Compound & Symmetry & System & Functional & Remark & WF [eV] \\
\hline
(11$\bar{2}$0) LaGa$_{2}$Ge$_{2}$ surface & P$\bar{3}$m1, #164 & 8.8 Å film & DFT (LDA) & - & 3.82 \\
(100) Rb$_{2}$PdSSe surface & Imm2, #44 & 5.6 Å film & mBEEF & - & 3.08 \\
(110) MgScRhPt surface & F$\bar{4}$3m, #216 & 4.5 Å film & MS-B86bl & - & 3.91 \\
(101) SrLa$_{4}$ surface & I4/mmm, #139 & 11.0 Å film & DFT (r2SCAN) & - & 2.78 \\
(110) Zr$_{2}$PdAl surface & P4/mmm, #123 & 8.5 Å film & DFT (r2SCAN) & - & 3.81 \\
(110) Mg$_{2}$RhAu surface & Fm$\bar{3}$m, #225 & 8.9 Å film & DFT (PBEsol) & - & 4.24 \\
(101) VPd$_{3}$Cu$_{2}$ surface & P4/mmm, #123 & 13.2 Å film & hybrid DFT (HSE06) & - & 4.42 \\
Hf$_{2}$Ni$_{2}$Ga & - & thin film exposing the (101) face, about 12 Å thick (on the ordered crystal's own axes) & DFT (r2SCAN) & - & 3.59 \\
(11$\bar{2}$0) YNbN$_{2}$ surface & P6$_{3}$/mmc, #194 & 7.9 Å film & DFT (r2SCAN) & - & 3.14 \\
(100) InAlAsSb surface & Pmmn, #59 & 7.5 Å film & GAM & - & 4.02 \\
(11$\bar{2}$0) MgScPd$_{4}$Sn$_{2}$ surface & R$\bar{3}$m, #166 & 4.6 Å film & hybrid DFT (HSE06) & - & 3.91 \\
(010) Sc$_{2}$NiAs surface & Amm2, #38 & 7.3 Å film & DFT (r2SCAN) & - & 3.62 \\
(100) Zr$_{2}$Co$_{2}$Sn surface & Cmmm, #65 & 5.8 Å film & v2-sregTM & - & 4.09 \\
(010) La$_{8}$Ag$_{2}$Al surface & C2/m, #12 & 7.7 Å film & HISS & doubtful: the cells may differ in a second way, such as a distortion that only some of them made, so their differences needn't come from the stated change & 2.98 \\
(11$\bar{2}$0) CaY$_{3}$ surface & P$\bar{6}$m2, #187 & 3.6 Å film & DFT (PBEsol) & doubtful: the cells may differ in a second way, such as a distortion that only some of them made, so their differences needn't come from the stated change & 2.77 \\
CuZn8 & I4/mmm & (110) surface, 11.4 Å film & hybrid DFT (HSE06) & - & 4.32 \\